Ru2RhAl (P4/mmm, no. 123) | PBEsol | lowest zone-center optical phonon frequency (negative if imaginary) -80.91 cm⁻¹
Ruddlesden–Popper K3Cd2F7 (I4/mmm, no. 139) | DD-RSH-CAM | onset of the high-absorption region (α ≥ 10/μm) 11.33 eV | R(589 nm) 2.023 % | refractive index n (λ = 589 nm) 1.332 | extinction coefficient k at 589 nm 0.000 | refractive index n (λ = 193 nm) 1.368 | extinction coefficient k at 193 nm 0.000
CoPt2Pd3 (R32) | PBEsol | D(E) averaged from about 0.2 eV below to about 0.2 eV above E_F 1.421 states/eV per atom | near-E_F spin polarization -50.46 % | largest on-site spin moment 2.128 μB
CaMgSb2 (I4/mmm, no. 139) | PBEsol | formation energy -0.7 eV/atom
IrPd8 (I4/mmm, no. 139) | r²SCAN | V/N 15 Å³/atom
Sc4GaC2Bi (P-6m2) | r²SCAN | V/N 18 Å³/atom
B6P3AsSb2 (P3m1, no. 156) | MACE-MPA-0 (machine-learned potential) | isotropic shear modulus μ (Hill approximation) 61.80 GPa | aggregate Young's modulus Y (VRH) 162.5 GPa | single-crystal elastic constant C11 218.4 GPa | single-crystal elastic constant C12 93.41 GPa | single-crystal elastic constant C13 100.8 GPa | single-crystal elastic constant C33 305.2 GPa
Sn3SiC4 (P-6m2) | rev-vdW-DF2 | formation energy 1.1 eV/atom
NaCoRhF6 (P312, no. 149) | PET-OMat-S (machine-learned potential) | bulk modulus K 38 GPa
antiperovskite Ba3SnO (Pm-3m, no. 221), +3% uniaxial strain along [001] | r²SCAN | strain energy 4.883 meV atom⁻¹ | applied uniaxial stress (σ > 0 for tension) 1.712 GPa
HgGaCl4 (P-1), at 4 GPa | HSE06+D3 | V/N 23 Å³/atom
AuIn2AsS2 (I-4m2, no. 119) | MS2 | formation energy -0.2 eV/atom